Computed values

Compound; Space group; System; Functional; Remark; Result
bare TiO2(110) in the rutile structure; -; ordered monolayer of the phosphonic acid C12H11O3P (R-PO(OH)2 → RPO3H* + H*, R = biphenyl-4-yl, H* on a surface anion), molecular coverage 2.61 nm⁻², 1 per periodic cell; BEEF-vdW on rev-vdW-DF2 geometries; "this kind of calculation missed its lab check; sensitive to the slab's thickness; such changes were mostly too negative"; work function shift relative to the uncoated surface, from the vacuum potential step in the absence of band bending -1.16 eV
bixbyite yttrium oxide; -; Si_Y-Al_Y, charge 0, spin 1/2, on the Y site with 6 O at a mean 2.28 Å and the Y site with 6 O at a mean 2.28 Å, about C1 symmetry, nucleus: O with 4 Y at 2.22 to 2.37 Å, 2.37 Å from the atom with the most spin; r2SCAN on HSE06 geometries; "this charge is never the stable one; in a test radical the isotropic part was over 25% off the all-electron value"; "isotropic ¹⁷O HFCC -18.2 MHz; ¹⁷O dipolar hyperfine coupling T (A∥ = a_iso + 2T) -3.30 MHz"
Al/β-antimonene (adatom on a free-standing monolayer); -; -; r2SCAN+rVV10; -; stable charge state at midgap Fermi level 0.00 e
hydroxylated α-Al2O3(0001) slab bearing 15.3 bridging OH per square nanometer of surface; -; "band of the bend of OH bonded to two Al (the highest in wavenumber of 4 such; one mode per cell) at the reacting site after the step O-SiMe3* + ZnEt2 → O-ZnEt* + SiMe3Et (earlier: SiMe3(NMe2) binds at O-H and loses NMe2 as HNMe2), cell covering 1.4 square nanometres"; r2SCAN+rVV10; "not checked against measurements; the product may have lower forms"; absolute IR intensity A per cell (E-field perpendicular to the surface) 14 km/mol
gas-phase ion-pair formation e⁻ + YH(NMe2)2 → YH(NMe2)⁻ + NMe2⁺ (rearranged) + e⁻; -; -; CCSD(T)//ωB97X-D3(BJ); not checked against measurements; thermochemical threshold at 0 K 8.54 eV
unpassivated clean GaSb(110) surface; -; "reaction Bi(CH3)3(g) → Bi(CH3)2* + CH3* (dissociative adsorption; Bi(CH3)2 goes to the Sb atom and CH3 to the Ga atom) at two bonded surface atoms (bare Ga and bare Sb), cell cross-section 1.58 nm² parallel to the surface"; HSE06-D3(BJ)//r2SCAN+rVV10; not checked against measurements; "pre-reaction adsorption energy, negative when bound -1.15 eV; ΔE_rxn from the separated reactants to the product -1.90 eV"
OH-terminated SiO2(101) (α-cristobalite, single silanols, 4.9 OH nm⁻²); -; "etch step (*O)SiF3 + FNO(g) → *ONO + SiF4(g) (FNO breaking the last Si-O back bond; once the site has reacted with 2 HF), computational cell spanning 1.63 nm² in the surface plane"; rev-vdW-DF2//r2SCAN+rVV10; "r2SCAN+rVV10 missed its lab check on barriers; a lower path may exist; the saddle may be that of another motion"; "forward barrier from the adsorbed state 0.63 eV; ETS (relative to separated reactants) 0.13 eV; backward activation energy Ea,b (adsorbed products as reference) 0.34 eV"
reaction TaH(NH3)Cp2* → TaHCp2* + NH3* on N-terminated ε-TaN(10-11); -; -; harmonic transition-state theory on RPBE//rev-vdW-DF2; "an adsorbate's ring lies on the surface, and has nearly left its metal; the barrier may be far too high, as the path may not begin at the reactant's lowest pose"; "log10(kf/s⁻¹) at 200 °C 7.7; log10(kf/s⁻¹) at 300 °C 8.7; log10(kf/s⁻¹) at 400 °C 9.4; log10 of the reverse rate coefficient in s⁻¹ per surface site at 300 °C, for unit coverages of the reacting species -5.3"
non-crystalline In–Ga–Zn oxide with [In]:[Ga]:[Zn] = 1:3:2; -; "Zn atom (bonded to 4 O; 3.75 Å from the defect) at an O vacancy holding one H (charge +1; as H on metal; the missing O was bonded to 2 In and 1 Ga; nearest metals In at 1.9 Å, In at 2.1 Å, Ga at 2.8 Å, Zn at 3.3 Å and Ga at 3.4 Å)"; r2SCAN; "such values missed their lab check; a learned potential made the glass"; "C_Q(⁶⁷Zn) 28.5 MHz; EFG tensor asymmetry 0.68"
wurtzite gallium nitride; -; Ta_i, overall spin moment 1 μB when the defect charge is +2, 0 μB when it is +1, metastable arrangement when it is +2; HISS; "the same atoms are lower as another defect; other motions may carry the capture; such barriers missed their lab check, and real ones can be far lower"; Marcus barrier for hole capture in charge state +1 0.66 eV
bare (110) surface of RuAl; -; ordered monolayer of the thiol C11H24S (R-SH → RS* + ½ H2, R = undecyl), molecular coverage 5.32 nm⁻², 2 per periodic cell; optB88-vdW on rev-vdW-DF2 geometries; "not checked against measurements; r2SCAN+rVV10's magnetism here may be an artefact; noisy by about 0.05 eV"; work function Φ of the uncoated substrate 4.91 eV
Si0.5Ge0.5(100): OH on each dimer Si, H on each dimer Ge, on alternate sides of the row; -; etch step (*GeH)(*Si)2Si(OH) + HF(g) → (*Si)2SiF(OH) + *GeH2 (HF breaking the Si-Ge dimer bond), site Si initially bonded to O (1.66 Å), Si (2.35 Å), Si (2.37 Å) and Ge (2.47 Å), 1.22 nm² cell; transition-state theory on HSE06-D3(BJ)//r2SCAN+rVV10; "r2SCAN+rVV10 missed its lab check on barriers; one random arrangement of the alloy"; "log10 of the rate of passing over the activation barrier in s⁻¹ per available site, gas reactant at 1 Torr, 250 °C -7.1; log10 of the rate of passing over the activation barrier in s⁻¹ per available site, gas reactant at 1 Torr, 600 °C -3.0; base-10 logarithm of the forward rate constant in s⁻¹ at 25 °C, with the adsorbed state as the initial state -14.8; base-10 logarithm of the forward rate constant in s⁻¹ at 250 °C, with the adsorbed state as the initial state -2.9; base-10 logarithm of the forward rate constant in s⁻¹ at 600 °C, with the adsorbed state as the initial state 3.4"
cubic magnesium oxide; Fm-3m, #225; Rh_Mg, charge -1, spin 1, about Oh symmetry, nucleus: Mg with 6 O at 1.97 to 2.12 Å, 4.25 Å from the atom with the most spin, mean of 6 alike; r2SCAN on HSE06 geometries; the isotropic part lacks core polarization; "isotropic part of the ²⁵Mg hyperfine tensor -2.20 MHz; anisotropic ²⁵Mg hyperfine coupling constant b (A∥ = a + 2b) -0.20 MHz"
SnGeSeTe monolayer of the SnS structure type whose top side carries Ge and Te and whose bottom side carries Sn and Se; -; structure relaxed starting from a polar configuration; HSE06 on r2SCAN+rVV10 geometries; not checked against measurements; "2D polarisation P∥ parallel to the layer 339 pC/m; electrostatic potential difference (top vacuum minus bottom vacuum) -0.379 V; cation effective charge over the full polar displacement 5.5 e"
Si2Cl6 adsorbed on the clean In0.5Ga0.5As(110) surface; -; molecular adsorption, coverage 0.69 nm⁻²; r2SCAN+rVV10; "the alloy is an ordered stand-in; at best metastable, as a reacted form is lower in r2SCAN+rVV10"; "shortest interfacial Cl-In bond, adsorbate Cl to substrate In 2.80 Å; shortest interfacial Cl-Ga bond, adsorbate Cl to substrate Ga 2.63 Å; shortest interfacial Si-As bond, adsorbate Si to substrate As 2.37 Å; largest Si-Cl bond length change upon adsorption 0.297 Å; largest Si-Si bond length change, adsorbed minus free molecule 0.099 Å"
wurtzite aluminum nitride; P6_3mc, #186; Be_Al-B_Al, charge 0, spin 1/2, about C1 symmetry, nucleus: N with 4 Al at 1.87 to 1.90 Å, 2.93 Å from the atom with the most spin; HSE06; -; atomic p spin population ρp (PAW sphere) 0.017 electrons
3C-silicon carbide; -; H_i-V_Si, most stable geometry for each charge state; DD-r2SCAN; "the spin is unsure; not checked against measurements"; "lowest principal value of the defect elastic dipole, q = -1, Fermi energy at the valence-band maximum (expansion positive) 3.2 eV; intermediate principal double-force moment of the defect (elastic dipole, positive = expansive), charge -1, Fermi level at the top of the valence band 3.2 eV; largest principal value of the elastic dipole tensor in charge state -1 with the Fermi level at the VBM (positive for lattice expansion) 7.1 eV"
c-CH2CHCHCH2CHCHCHCH/Rh(100); -; -; rev-vdW-DF2; -; "nearest-neighbour C_ads–Rh_surf distance 2.10 Å; largest C-C bond length inside the adsorbate 1.53 Å"
threefold-coordinated Si with two C and one O neighbours near the SiO2/3C-SiC(001) interface; -; 0.8 Å into the 3C-SiC from interface 1, total charge +1, reaction: Si-H + H in a bond of the channel → bare Si + H2; HSE06 + transition-state theory with a kT/h prefactor; "one path at one site in one model; the bonds that change differ from those named; an end point may not be fully relaxed; more than one step, with one saddle converged; this method missed its lab check"; "base-10 logarithm of the zero-point-corrected forward rate in s⁻¹ at 125 °C -4.3; base-10 logarithm of the zero-point-corrected forward rate in s⁻¹ at 400 °C 2.9; log10(k_reverse [s⁻¹]) at 125 °C, incl. ZPE -4.2; log10(k_reverse [s⁻¹]) at 400 °C, incl. ZPE 3.0"
underdense amorphous InGaZnO4 of density 5.53 g/cm³; -; "O atom (bonded to 2 In and 1 Zn; 2.38 Å from the defect) at an O vacancy holding one H (charge -1; as H on metal; the missing O was bonded to 3 In and 1 Zn; nearest metals Zn at 2.1 Å, In at 2.3 Å, In at 2.5 Å, In at 2.5 Å and In at 2.8 Å)"; LAK on r2SCAN geometries; "such values missed their lab check; a learned potential made the glass; it may ionize in a larger cell; metals trap two of the electrons, and in HSE06 such forms are almost never as stable as charge +1"; C_Q (e²qQ/h) of ¹⁷O 2.58 MHz
non-crystalline In–Ga–Zn oxide with [In]:[Ga]:[Zn] = 3:2:1; -; "In atom (bonded to 6 O; 3.21 Å from the defect) at an O vacancy holding two H (charge 0; as two H on metals; the missing O was bonded to 2 In and 1 Ga; nearest metals Ga at 2.0 Å, In at 2.0 Å, In at 2.2 Å, Ga at 3.2 Å and Ga at 3.4 Å)"; r2SCAN; "such values missed their lab check, which had only other elements; a learned potential made the glass"; "¹¹⁵In NQCC (C_Q) -233 MHz; EFG tensor asymmetry 0.42"
Mn at the Ir(111)/3C-SiC(111) coincidence interface with Si-terminated SiC; -; one impurity atom per 0.77 nm², near-coincidence match of 4:3 surface cells, in-plane rotation 30°, misfit accommodated by straining SiC 1.9% and 1.9%; r2SCAN; "not checked against measurements; an idealized interface, with no sites tried inside the SiC; the conductor would break within itself first; includes a transfer of charge that parted faces wouldn't have"; free-surface segregation energy of a solute from a substitutional site in bulk Ir to the SiC fracture surface (negative if bound) 0.86 eV
180° wall with an (100) wall plane in the polar o-phase (Pca2_1) of HfO2; -; half-unit-cell shift of the polar layers, tetragonal pattern preserved, -1% biaxial strain transverse to the polar axis; LDA on r2SCAN+rVV10 geometries; "not checked against measurements; the functionals may have ended in unlike forms of the wall"; domain wall energy per unit area 560.6 mJ/m²
clean Nb(110); -; ordered monolayer of the amine C4H11N (R-NH2 → RNH2*, R = butyl), molecular coverage 5.21 nm⁻², 2 per periodic cell; r2SCAN+rVV10 on rev-vdW-DF2 geometries; not checked against measurements; "per-molecule reaction energy ΔEr (from the uncoated surface and gaseous reactant, ΔEr < 0 favorable) -1.14 eV; work function Φ of the uncoated substrate 4.68 eV"